Simulation summary

bare Mo(110), one impact of a neutral 25 eV Ne atom, incident along the normal, aimed at a point 0.1 Å from the highest Mo atom, on a line that passes 0.10 Å from Mo at the top and 1.47 Å from Mo 2.1 Å below the top, slab at 0 K, depths below the host's highest atom, negative above it by r2SCAN molecular dynamics (remark: one trajectory, not a mean) -> depth of the projectile (at 28.7 fs) -2.03 Å, depth of the projectile (at 34.7 fs) -2.67 Å, depth of the projectile (at 40.8 fs) -3.31 Å
bare amorphous InGaZnO4, one impact of a neutral 15 eV Ar atom, incident along the normal, on a line that passes 0.86 Å from O 2.0 Å below the top and 1.02 Å from Zn 2.0 Å below the top, slab at 0 K, depths below the host's highest atom, negative above it by r2SCAN molecular dynamics (remark: one trajectory, not a mean; a learned potential made the glass) -> depth of the projectile (at 64.7 fs) 0.44 Å, depth of the projectile (at 82.7 fs) -0.21 Å, depth of the projectile (at 100.7 fs) -0.90 Å, depth of the projectile (at 118.7 fs) -1.59 Å, depth of the projectile (at 136.7 fs) -2.28 Å